Calculated properties

According to Boltzmann equation in r²SCAN+rVV10, MgAl2SiN4 [Pmn21, No. 31] (temperature: 500) has an average κ_L at 500 K (BTE, r2SCAN) of 52.87 W m⁻¹ K⁻¹, a lowest directional κ_L at 500 K (r2SCAN, phonon BTE) of 50.78 W m⁻¹ K⁻¹, a r2SCAN Boltzmann-transport lattice thermal conductivity anisotropy (highest/lowest direction) at 500 K of 1.08, a mean phonon Γ/ω at 500 K (r2SCAN BTE) of 0.55 % and a relative coherence contribution to the lattice thermal conductivity at 500 K (BTE, r2SCAN) of 0.99 %.
According to Boltzmann equation in r²SCAN+rVV10, zinc blende beryllium selenide [F-43m, No. 216] (temperature: 500) has an average κ_L at 500 K (BTE, r2SCAN) of 65.19 W m⁻¹ K⁻¹, a lowest directional κ_L at 500 K (r2SCAN, phonon BTE) of 65.19 W m⁻¹ K⁻¹, a r2SCAN Boltzmann-transport lattice thermal conductivity anisotropy (highest/lowest direction) at 500 K of 1.00, a mean phonon Γ/ω at 500 K (r2SCAN BTE) of 0.46 % and a relative coherence contribution to the lattice thermal conductivity at 500 K (BTE, r2SCAN) of 0.36 %.
At the Boltzmann equation in r²SCAN level, ZnGa2GeN4 [Pmn21, No. 31] (temperature: 500) shows an average κ_L at 500 K (BTE, r2SCAN) of 47.44 W m⁻¹ K⁻¹, a lowest directional κ_L at 500 K (r2SCAN, phonon BTE) of 46.47 W m⁻¹ K⁻¹, a r2SCAN Boltzmann-transport lattice thermal conductivity anisotropy (highest/lowest direction) at 500 K of 1.05, a mean phonon Γ/ω at 500 K (r2SCAN BTE) of 0.84 % and a relative coherence contribution to the lattice thermal conductivity at 500 K (BTE, r2SCAN) of 0.75 %.
According to Boltzmann equation in r²SCAN, ordered Ga0.75Al0.25N [P63mc, No. 186] (temperature: 500) has an average κ_L at 500 K (BTE, r2SCAN) of 68.21 W m⁻¹ K⁻¹, a lowest directional κ_L at 500 K (r2SCAN, phonon BTE) of 66.70 W m⁻¹ K⁻¹, a r2SCAN Boltzmann-transport lattice thermal conductivity anisotropy (highest/lowest direction) at 500 K of 1.07, a mean phonon Γ/ω at 500 K (r2SCAN BTE) of 0.65 % and a relative coherence contribution to the lattice thermal conductivity at 500 K (BTE, r2SCAN) of 0.68 %.